DFT results

Q: What does r2SCAN meta-GGA give for Cl at the Σ9 (114)[1-10] symmetric tilt grain boundary in fcc Cu (one solute atom per 1.08 nm²) (remark: this method missed its lab check)?
A: The segregation energy at the most stable site, relative to a substitutional site in bulk Cu (negative = favorable segregation) is -0.56 eV.

Task: estimate the r2SCAN meta-GGA result for gold at the coincidence-lattice interface of copper (111) with the nitrogen-terminated (111) face of TiN (solute at the most open of the Cu sites, 0.66 nm² of interface per solute, matching 4:3 surface unit cells, rotated 30°, TiN at -2.4% and -2.4% strain) (remark: not checked against measurements; an idealized interface, with no sites tried inside the TiN).
Answer: segregation energy from substitutional solution in bulk copper (negative when the solute is bound) 0.01 eV

Task: estimate the r2SCAN meta-GGA result for W at the coincidence interface of Cu(111) with bcc Ta(110) (one solute atom per 0.78 nm², matched at 14:10 surface cells, rotated by 10.2°, Ta strained by 3.1% and -2.7%) (remark: not checked against measurements; an idealized interface, with no sites tried inside the Ta).
Answer: segregation energy at the most stable site, relative to a substitutional site in bulk Cu (negative = favorable segregation) -1.20 eV

Task: estimate the r2SCAN meta-GGA result for Zr at the coincidence interface of Cu(111) with Ru(0001) (substituting on the most open Cu site, one solute atom per 0.72 nm², matched at 13:12 surface cells, rotated by 16.1°, Ru strained by -2.7% and -2.7%) (remark: not checked against measurements; an idealized interface, with no sites tried inside the Ru).
Answer: segregation energy from substitutional solution in bulk copper (negative when the solute is bound) -1.18 eV

Task: estimate the RPBE result for Zn at the Cu(111)/TaN(0001) coincidence interface with Ta-terminated WC-type TaN (1 solute per 0.66 nm², 4:3 surface unit cell match, twist angle 30°, TaN strain -0.6% and -0.6%) (remark: not checked against measurements; an idealized interface, with no sites tried inside the TaN).
Answer: segregation energy at the most stable site, relative to a substitutional site in bulk Cu (negative = favorable segregation) -0.05 eV

Q: What does r2SCAN meta-GGA give for Ti at the coincidence heterointerface of Cu(111) on Si-terminated 3C-SiC(111) (solute at the most open of the Cu sites, 0.72 nm² of interface per solute, matching 13:9 surface unit cells, rotated 13.9°, SiC at -1.4% and -1.4% strain) (remark: not checked against measurements; an idealized interface, with no sites tried inside the SiC)?
A: The segregation energy from substitutional solution in bulk copper (negative when the solute is bound) is -0.41 eV.

Task: estimate the r2SCAN meta-GGA result for S at the coincidence-type interphase boundary between (111)-oriented Cu and (0001)-oriented, Ta-terminated trigonal Ta₂N (solute at the most open of the Cu sites, 0.72 nm² of interface per solute, matching 13:9 surface unit cells, rotated 13.9°, Ta₂N at -1.2% and -1.2% strain) (remark: not checked against measurements; an idealized interface, with no sites tried inside the Ta2N).
Answer: segregation energy from substitutional solution in bulk copper (negative when the solute is bound) -0.50 eV